Computed values

crystal	space group	system	theory	remark	result
amorphous oxide with a metal composition of In:Ga:Zn = 1:1:4	-	Zn atom (bonded to 5 O at 1.92 to 2.27 Å), defect-free quenched configuration #3	HSE06 on r²SCAN geometries	such values missed their lab check; a learned potential made the glass	QCC C_Q for Zn-67 -17.2 MHz
H3PO4-mediated Si–N bond cleavage in the SiF3-NHSiH3 cluster model of SiN_x in water	-	3 additional explicit H₂O, etchant at 1 mol L⁻¹, associative reaction path	LC-ωPBE-D3(BJ)/SMD//B3LYP-D4	this method missed its lab check; ωB97M-V's Si-N barriers are far below those from measured etch rates	Gibbs free energy of activation ΔG‡ at 25 °C for the greatest climb from the reactants or any previously reached minimum 47.2 kJ mol⁻¹; lg(k/s⁻¹) per bond from Eyring theory at 25 °C and c(etchant) = 1 mol/L 4.5
thermal ALD of IrSi on Si-terminated IrSi(011) (axes b < a < c) from IrCp(CO)2, then SiH2Cl2	-	doses: 10 Pa for 2 s then 100 Pa for 10 s, with 5 s purges	a mean-field microkinetic model on r²SCAN+rVV10//rev-vdW-DF2 (worse than guessing on published processes)	this model missed its lab check; growth from the precursor alone may be false; the precursor already loosens a ligand as it lands; the model has no sink for the precursor's carbon, so any that stays limits growth; some by-products' volatility is assumed; no growth of IrSi, with solid C favoured; that may be false, as this functional puts deposition too far uphill	net Ir loading per cycle at T = 100 °C 0.00 atoms/nm²; net Si loading per cycle at T = 100 °C 0.00 atoms/nm²
the aqueous cleavage of the In-As bond of InCl2(H2O)-AsH2 (a cluster model of InAs) by HF	-	3 further explicit waters, etchant at 1 mol/L, a path on which the metal first binds the new group	PBE0-D3(BJ)/SMD//B3LYP-D4	this method missed its lab check; the metal has fewer neighbors than in many solids, so may react far more easily than its film; the metal may hold too few waters; ωB97M-V's barriers on metals are below measured ones	Gibbs free energy of activation ΔG‡ at 25 °C for the greatest climb from the reactants or any previously reached minimum 59.0 kJ mol⁻¹; lg(k/s⁻¹) per bond from Eyring theory at 25 °C and c(etchant) = 1 mol/L 2.5
H2 adsorbed on hydroxylated β-Ga2O3(010), with 5.8 terminal OH and 5.8 bridging OH per nm²	-	coverage 0.73 per nm², intact	ωB97M-V//r²SCAN+rVV10	not checked against measurements	adsorbate binding energy Eb (more negative = stronger binding) -0.13 eV
pair of neutral Ga and Y atoms in vacuum	-	lowest-energy electronic state found	scalar-relativistic r²SCAN	-	highest occupied molecular orbital (HOMO) energy at r = 1.3 Å -3.67 eV; highest occupied molecular orbital (HOMO) energy at r = 1.4 Å -3.57 eV; highest occupied molecular orbital (HOMO) energy at r = 1.5 Å -3.45 eV; highest occupied molecular orbital (HOMO) energy at r = 1.6 Å -3.31 eV; highest occupied molecular orbital (HOMO) energy at r = 1.8 Å -3.02 eV; highest occupied molecular orbital (HOMO) energy at r = 2 Å -3.64 eV
OH/H2O-terminated GaN(0001) (3:1, one ligand on every top Ga) after OH-to-Br exchange at 2.9 sites/nm²	-	reaction OH(surface) + 1/2 Br2(g) → Br(surface) + 1/2 O2(g) + 1/2 H2(g), lateral cell area of 1.05 nm²	RPBE//r²SCAN+rVV10	not checked against measurements; a rebuilt layer, which a real surface needn't reach; the polar slab has an unscreened field; the starting surface has a lower form	ΔEr averaged over coverage from 0 to this value 1.25 eV
the gas-phase dissociative electron attachment e⁻ + Si(OMe)(OEt) → Si(OEt)⁻ + OCH3	-	-	B2GP-PLYP-D3(BJ)//ωB97X-D3(BJ)	not checked against measurements	thermodynamic threshold energy at 0 K 4.38 eV
Ru(0001), with a quarter layer of O in hcp hollows (2×2)	-	I atom (bonded to Si) of intact adsorbed SiH2I2, coverage 0.99 per nm²	PBEsol ΔSCF on r²SCAN+rVV10 geometries	not checked against measurements; at best metastable, as a reacted form is lower; a charge-transfer final state, so the main line may lie higher	I 3d5/2 CLS vs. Si-bonded I in gas-phase SiH2I2 (WF of the adsorbate-free surface added) -2.65 eV
pair of neutral O and Na atoms in vacuum	-	lowest state found, E(AB) − E(A) − E(B)	scalar-relativistic PBE0	not checked against measurements	interaction energy at a separation of 0.07 Å 11403.7 eV; interaction energy at a separation of 0.1 Å 6768.4 eV; interaction energy at a separation of 0.125 Å 4746.6 eV; interaction energy at a separation of 0.15 Å 3497.2 eV; interaction energy at a separation of 0.2 Å 2114.4 eV; interaction energy at a separation of 0.25 Å 1387.7 eV
free-standing wz-ZnO(11-20) (bulk space group P6_3mc, thickness of 14 cation layers)	-	adsorbate-free	r²SCAN+rVV10	not checked against measurements	surface energy (mean of both faces) 1.35 J/m²; ΔE vs. bulk WZ (P63mc) 174.9 meV per cation; absolute vacuum-level difference between the two surfaces 0.01 eV
P at the coincidence interface of Ir(111) with Si-terminated 3C-SiC(111)	-	substituting on the most compressed Ir site, one solute atom per 0.77 nm², matched at 4:3 surface cells, rotated by 30°, SiC strained by 1.9% and 1.9%	DFT-r2SCAN	not checked against measurements; an idealized interface, with no sites tried inside the SiC	impurity segregation energy with respect to the substitutional position in bulk Ir (negative = attractive) -0.58 eV
aqueous half-reaction [RuO2F2(H2O)] + H2O + 2 e⁻ ⇌ [RuF2(OH)4]²⁻	-	-	ωB97M-V/C-PCM//B3LYP-D4 with no outer waters and a literature proton hydration energy	the same calculation in ωB97M-V/SMD missed its lab check	standard reduction potential vs. SHE 1.15 V
an isolated pair of neutral Cu and Rh atoms	-	lowest electronic state found, spin-unrestricted	scalar-relativistic r²SCAN	-	⟨S²⟩ at 1.3 Å 0.00; ⟨S²⟩ at 1.4 Å 0.00; ⟨S²⟩ at 1.5 Å 0.00; ⟨S²⟩ at 1.6 Å 0.00; ⟨S²⟩ at 1.8 Å 2.02; ⟨S²⟩ at 2 Å 2.02
W	Im-3m	in compression along [111], other stresses relaxed	RPBE	past the first instability in r2SCAN	compressive load per unit instantaneous area at 18% axial shortening 161.0 GPa; compressive load per unit instantaneous area at 20% axial shortening 193.3 GPa; compressive load per unit instantaneous area at 22% axial shortening 233.6 GPa; compressive load per unit instantaneous area at 24% axial shortening 285.2 GPa; compressive load per unit instantaneous area at 26% axial shortening 348.5 GPa; compressive load per unit instantaneous area at 28% axial shortening 422.6 GPa
α-cristobalite SiO2(101) with 4.9 Q³ silanols/nm²	-	In atom (in C6H20InN3; bonded to 3 N, and to 2 O of the surface) of reacted In(NMe2)3 (turned into C6H20InN3 (with H2 from the slab, on O)), surface coverage 0.61 nm⁻²	HSE06 ΔSCF on r²SCAN+rVV10 geometries	not checked against measurements; other products may be lower	core-level In 3d5/2 binding-energy shift (relative to In bonded to 3 N in gaseous In(NMe2)3) 0.56 eV
clean Ir(111) surface	-	Mo atom (bonded to 5 Cl, and to 3 Ir of the surface) of intact adsorbed MoCl5, surface coverage 0.98 nm⁻²	r²SCAN ΔSCF on r²SCAN+rVV10 geometries	its lab check passed, but had no case like this; may be in another magnetic state; its calibration, in a metal, may not carry over; less sure for a transition metal in a compound	Mo 3d5/2 core-level binding energy relative to EF (calibrated against one experimental peak) 228.65 eV
C54 TiSi2(001) / 4 atomic planes of hcp Ru(0001) / C54 TiSi2(001) junction	-	listed from the bottom up, matched at 1:3:1 surface cells, strained by up to 1.4%, close-packed rows parallel, with a the shortest axis and c the longest	PBEsol + Landauer transport	the same calculation in r2SCAN missed its lab check on sharp joins of pure metals; an idealized interface	resistance–area product (RA) 2.08 fΩ m²; R̄ 53.0 %; ballistic Landauer conductance per unit area 0.2554 ×10¹⁵ S/m²
gas-phase dissociative electron attachment e⁻ + MgH(OEt) → MgH + OEt⁻	-	-	r²SCAN-D4//ωB97X-D3(BJ)	not checked against measurements	thermodynamic threshold energy at 0 K 2.36 eV
4H-silicon carbide	-	N_i defect, total magnetic moment 1 μB for q = 0 and 0 μB for q = -1, metastable configuration at q = 0	HISS	this method missed its lab check	(0/-) acceptor level above the valence band 2.26 eV; (0/-) acceptor level below the conduction band 1.42 eV
first transition state in the aqueous cleavage of the Ga-O bond of [Ga(OH)3-OSi(OH)3]⁻ (a cluster model of a silicate of Ga) by HF2⁻	-	3 further explicit waters, etchant at 1 mol/L, a path on which the metal first binds the new group; at this point: Ga-F forms and H transfer	B3LYP-D4/C-PCM	continuum solvation is poor at so high a charge	interatomic distance r(Ga-O) for the bond to the departing group 1.846 Å; magnitude of the imaginary wavenumber 63 1/cm; bond-forming Ga–F distance 2.907 Å; bond angle between the attacking and departing groups 83 deg
bimolecular gas-phase addition step CH4 + WO2Cl2 → W(CH3O)(OH)Cl2	-	-	transition-state theory with Eckart tunneling on ωB97M-V//ωB97X-D3(BJ)	not checked against measurements; needs a change of spin, so may be far slower; may be far slower at low pressure; a path in another spin may be far faster; strong spin-orbit coupling is left out	log10 P_rxn (per collision, singlet channel, T = 100 °C, high-pressure limit) -58.3; log10 P_rxn (per collision, singlet channel, T = 200 °C, high-pressure limit) -46.8; log10 P_rxn (per collision, singlet channel, T = 300 °C, high-pressure limit) -39.2; log10 P_rxn (per collision, singlet channel, T = 400 °C, high-pressure limit) -33.9
β-Si3N4 (0001) facet functionalized with NH2 at 6.0/nm² and NH at 6.0/nm²	-	C atom (in C10H14IrO4; bonded to O and 2 C; one of 4 alike) of the adsorbed product of the step N-H* + Ir(acac)3 → N-Ir(acac)2* + Hacac, surface coverage 0.67 nm⁻²	HSE06 ΔSCF on r²SCAN+rVV10 geometries	its lab check passed, but had no case like this; the product may have lower forms; less sure, as electrons probably drifted into a level that the hole pulls down	C 1s XPS binding energy referred to the vacuum level of the surface before adsorption and calibrated to a single measured peak 291.03 eV
HO2⁻ in aqueous solution	-	singlet, protonated at O; ligand, in any protonation state: peroxide	B3LYP-D4/C-PCM with no outer waters	-	maximum harmonic vibrational wavenumber 3755 1/cm